| compound | case | theory | remark | log10 of the gas-surface reaction rate in s⁻¹ per free site at a reactant gas pressure of 1 Torr and 400 °C | log10 of the gas-surface reaction rate in s⁻¹ per free site at a reactant gas pressure of 1 Torr and 600 °C | log10 of the gas-surface reaction rate in s⁻¹ per free site at a reactant gas pressure of 1 Torr and 800 °C | log10 of the gas-surface reaction rate in s⁻¹ per free site at a reactant gas pressure of 1 Torr and 1000 °C | log10[k(400 °C)/s⁻¹], starting from the adsorbed state | log10[k(600 °C)/s⁻¹], starting from the adsorbed state |
|---|---|---|---|---|---|---|---|---|---|
| Cl/Si(001)-(2×1), Cl-covered everywhere but the reaction site | reaction SiHCl3(g) → SiHCl2* + Cl* (dissociative adsorption) at the two atoms of one dimer (bare Si and bare Si), cell cross-section 2.36 nm² parallel to the surface | transition-state theory on HSE06-D3(BJ)//r2SCAN+rVV10 | r2SCAN+rVV10 missed its lab check on barriers | 4.2 | 3.5 | 3.1 | 2.9 | 10.2 | 10.6 |